Formula & System & Functional & Remark & Result \\
\hline
aluminum on the zinc site with added hydrogen near the interface of a-Al₂O₃ on a-InGaZn₄O₇ & 0.1 Å deep in a-InGaZn₄O₇, measured from interface 1 & HSE06 & one site in one model; the passivant doesn't stay bonded at the defect; its depth differs with its charge; not checked against measurements & passivation reaction energy (negative if exothermic) exchanging atoms with H2 molecules (Fermi level at mid-gap of amorphous InGaZn4O7) -1.54 eV \\
a Si vacancy with added 4 H near the interface of SiO2 on Si(001) (model 3) & 3.4 Å into the Si from interface 1 & HSE06 & one site in one model; a nearby site is lower; a lower state of another sort isn't counted; includes a wider rearrangement of the stack; not checked against measurements & passivation reaction energy (negative if exothermic) exchanging atoms with H2 molecules (Fermi level at mid-gap of Si) -2.76 eV \\
complex of one oxygen vacancy and 2 hydrogen atoms near the a-Al₂O₃/a-InGaZnO₄ interface & 0.7 Å deep in a-InGaZnO₄, measured from interface 2 & HSE06 & one site in one model; a lower structure may be missing; the passivant doesn't stay bonded at the defect; an unsure charge correction; its depth differs with its charge; not checked against measurements & passivation reaction energy (negative if exothermic) exchanging atoms with H2 molecules (Fermi level at mid-gap of amorphous InGaZnO4) -4.18 eV \\
aluminum on the gallium site with added hydrogen near the interface of a-HfO₂ on a-InGa₃Zn₂O₈ & 1.1 Å deep in a-InGa₃Zn₂O₈, measured from interface 1 & HISS & one site in one model; not checked against measurements & passivation reaction energy (negative if exothermic) exchanging atoms with H2 molecules (Fermi level at mid-gap of amorphous InGa3Zn2O8) -2.30 eV \\
C dangling bond with three Si neighbors and an added H atom near the 4H-SiC(112̄0)/SiO₂ interface & Δz = 0.9 Å into 4H-SiC from interface 2 & r²SCAN & one site in one model; a lower structure may be missing; the same calculation in HSE06 missed its lab check & passivation reaction energy (negative if exothermic) exchanging atoms with H2 molecules (Fermi level at mid-gap of 4H-SiC) -1.92 eV \\
O vacancy with added 2 H near the interface of amorphous Al2O3 on β-Ga2O3(-201) & 1.1 Å into the β-Ga2O3 from interface 1 & HISS & one site in one model; the passivant doesn't stay bonded at the defect; includes a wider rearrangement of the stack; not checked against measurements & passivation reaction energy (negative if exothermic) exchanging atoms with H2 molecules (Fermi level at mid-gap of β-Ga2O3) -2.56 eV \\
oxygen vacancy with incorporated hydrogen near the interface between amorphous Al₂O₃ and the amorphous InGa₃Zn₂O₈ beneath it & 0.8 Å deep in a-InGa₃Zn₂O₈, measured from interface 2 & HSE06 & one site in one model; a lower structure may be missing; the passivant doesn't stay bonded at the defect; includes a wider rearrangement of the stack; not checked against measurements & passivation reaction energy (negative if exothermic) exchanging atoms with H2 molecules (Fermi level at mid-gap of amorphous InGa3Zn2O8) -1.87 eV \\
an O vacancy with added 2 H near the interface of amorphous HfO2 on amorphous InGaZn4O7 & 1.0 Å into the amorphous HfO2 from interface 1 & HISS & one site in one model; the defect moves or rebonds away from this site; a lower structure may be missing; the passivant doesn't stay bonded at the defect; its depth differs with its charge; not checked against measurements & passivation reaction energy (negative if exothermic) exchanging atoms with H2 molecules (Fermi level at mid-gap of amorphous InGaZn4O7) -4.09 eV \\
near-interfacial V_O defect with one H atom added, a-SiO₂ on a-InGaZnO₄, model #2 & 1.7 Å deep in a-SiO₂, measured from interface 1 & r²SCAN & one site in one model; includes a wider rearrangement of the stack; the passivant doesn't stay bonded at the defect; an unsure charge correction; not checked against measurements & passivation reaction energy (negative if exothermic) exchanging atoms with H2 molecules (Fermi level at mid-gap of amorphous InGaZnO4) -2.21 eV \\
an N dangling bond (backed by two Si) with added H near the interface of Si3N4 on Si(001) & 0.4 Å into the amorphous Si3N4 from interface 1 & r²SCAN & one site in one model; the defect moves or rebonds away from this site; a lower structure may be missing; not checked against measurements & passivation reaction energy (negative if exothermic) exchanging atoms with H2 molecules (Fermi level at mid-gap of Si) -0.88 eV \\
N dangling bond (backed by three Ga) with added H near the interface of SiO2 on the polar faces of GaN & depth 1.1 Å in the GaN, N-polar (0001̄) face against SiO₂, interface 2 & HSE06 & one site in one model; a lower structure may be missing; not checked against measurements & passivation reaction energy (negative if exothermic) exchanging atoms with H2 molecules (Fermi level at mid-gap of GaN) -2.71 eV \\
near-interfacial O-DB (backed by 2 Al, H added) in the amorphous Al₂O₃/1L-WSe₂ stack & 1.5 Å deep in a-Al₂O₃, measured from interface 1 & HISS & one site in one model; a lower structure may be missing; not checked against measurements & passivation reaction energy (negative if exothermic) exchanging atoms with H2 molecules (Fermi level at mid-gap of monolayer WSe2) -0.56 eV \\
complex of one oxygen vacancy and 2 hydrogen atoms near the a-HfO₂/a-InGaZnO₄ interface & 0.0 Å deep in a-HfO₂, measured from interface 1 & HISS & one site in one model; includes a wider rearrangement of the stack; a lower structure may be missing; the passivant doesn't stay bonded at the defect; its depth differs with its charge; not checked against measurements & passivation reaction energy (negative if exothermic) exchanging atoms with H2 molecules (Fermi level at mid-gap of amorphous InGaZnO4) -4.00 eV \\
indium vacancy with incorporated hydrogen near the interface between amorphous HfO₂ and the amorphous In₂O₃ beneath it & 3.0 Å deep in a-In₂O₃, measured from interface 1 & r²SCAN & one site in one model; includes a wider rearrangement of the stack; not checked against measurements & passivation reaction energy (negative if exothermic) exchanging atoms with H2 molecules (Fermi level at mid-gap of amorphous In2O3) -3.22 eV \\
N dangling bond (backed by three Ga) with added H near the interface of SiO2 on the polar faces of Al0.25Ga0.75N & depth 1.1 Å in the Al₀.₂₅Ga₀.₇₅N, N-polar (0001̄) face against SiO₂, interface 2 & HISS & one site in one model; a lower structure may be missing; not checked against measurements & passivation reaction energy (negative if exothermic) exchanging atoms with H2 molecules (Fermi level at mid-gap of Al0.25Ga0.75N) -2.41 eV \\